Computed values

According to DFT (r2SCAN), a ScZrIn2(100) slab in P4/mmm (ScZr-terminated, with 2 In beneath) has a work function of 3.33 eV.
According to DFT (r2SCAN), a LaNiRhSbP(001) slab in P4/nmm (terminated by half a plane of Sb, with 2 Ni beneath) has a work function of 4.46 eV.
At the DFT (r2SCAN) level, a MgPdAgGa(100) slab in F-43m (MgGa-terminated, with PdAg beneath) shows a work function of 3.45 eV.
According to DFT (r2SCAN), a Ho2AlSi2(011) slab in Immm (HoSi-terminated, with Al beneath) has a work function of 3.54 eV.
According to DFT (r2SCAN), a Ca5Ir3O12(21-30) slab in P-62m (CaO-terminated, with Ca (out of CaIr), O, CaO (out of CaO2) and CaIr beneath) has a work function of 2.96 eV.
At the DFT (r2SCAN) level, a V2AlC(0001) slab in R3m (V-terminated, with C beneath) shows a work function of 4.82 eV.
According to DFT (r2SCAN), a TmAgSi(0001) slab in P-62m (Tm3Si-terminated, with Ag3Si2 beneath) has a work function of 3.84 eV.
At the DFT (r2SCAN) level, the (11-20) surface of HfMoP in P-62m (ending in half a plane of Mo over Mo) shows a work function of 4.15 eV.
At the DFT (r2SCAN) level, a Pt3Cd(110) slab in Cmmm (PtCd-terminated, with 2 Pt beneath) shows a work function of 4.81 eV.
At the DFT (r2SCAN) level, the (100) surface of half-Heusler MnPtSn in F-43m (ending in Pt over MnSn) shows a work function of 4.51 eV.
According to DFT (r2SCAN), a Mn3CrS6(11-26) slab in R-3 (terminated by 2 S, with S beneath) has a work function of 5.27 eV.
According to DFT (r2SCAN), a ζ′-Au5Sn(10-11) slab (Sn-terminated, with Au beneath) has a work function of 4.52 eV.
At the DFT (r2SCAN) level, a Fe3Ni2Pd(001) slab in Cmmm (Ni2Pd-terminated, with 3 Fe beneath) shows a work function of 4.48 eV.
According to DFT (r2SCAN), the (0001) surface of PrMgPt in P-62m (ending in Mg3Pt2 over Pr3Pt) has a work function of 3.52 eV.
According to DFT (r2SCAN), the (102) surface of ThP2 in Pnma (ending in half a plane of P over P) has a work function of 4.77 eV.
According to DFT (r2SCAN), a BaMg2Ag4(110) slab in I4/mmm (Ag-terminated, with 2 Mg beneath) has a work function of 3.92 eV.
According to DFT (r2SCAN), the (010) surface of Dy5S7 in C2/m (ending in Dy5S7 over Dy5S7) has a work function of 3.45 eV.
At the DFT (r2SCAN) level, a η-Fe5Si3(0001) slab (terminated by 2 Fe, with Fe3Si3 beneath) shows a work function of 3.78 eV.
At the DFT (r2SCAN) level, a PrFe4Sb12(100) slab in Im-3 (PrSb4-terminated, with 4 Sb beneath) shows a work function of 4.28 eV.
According to DFT (r2SCAN), the (001) surface of GdCuAs2 in P4/nmm (ending in 2 As over Gd) has a work function of 5.37 eV.
According to DFT (r2SCAN), a Sc2Ni3Si(0001) slab in P63/mmc (Sc-terminated, with Si beneath) has a work function of 3.33 eV.
According to DFT (r2SCAN), a La2Ni2In(100) slab in P4/mbm (La-terminated, with Ni beneath) has a work function of 2.53 eV.
At the DFT (r2SCAN) level, a Sc4GeS3(100) slab in I4/mmm (Sc4GeS3-terminated, with Sc4GeS3 beneath) shows a work function of 3.22 eV.
At the DFT (r2SCAN) level, a Co2Ga2Sn(10-10) slab in P-3m1 (CoGa-terminated, with CoGa beneath) shows a work function of 4.43 eV.
According to DFT (r2SCAN), an A15 Nb3Bi(100) slab (terminated by half a plane of Nb, with Nb2Bi beneath) has a work function of 3.76 eV.
According to DFT (r2SCAN), the (101) surface of V3S in I-42m (ending in 2 S over V) has a work function of 4.02 eV.
According to DFT (r2SCAN), a C14 YMg2(0001) slab (terminated by half a plane of Y, with Mg beneath) has a work function of 3.44 eV.
At the DFT (r2SCAN) level, the (110) surface of AgGe2As3 in Cc (ending in Ag over As) shows a work function of 4.13 eV.
At the DFT (r2SCAN) level, a SrPdPt(011) slab in Imma (Sr-terminated, with PdPt2 beneath) shows a work function of 2.04 eV.
According to DFT (r2SCAN), the (100) surface of Sr2Rh4GaSb3 in P-4m2 (ending in SrRh2GaSb over SrRh2Sb2) has a work function of 3.71 eV.
At the DFT (r2SCAN) level, an In7Ga3(1-20) slab in P-1 (In7Ga3-terminated, with In7Ga3 beneath) shows a work function of 3.96 eV.
At the DFT (r2SCAN) level, a LaAu3Si(112) slab in I4mm (Au-terminated, with LaAu2 beneath) shows a work function of 3.82 eV.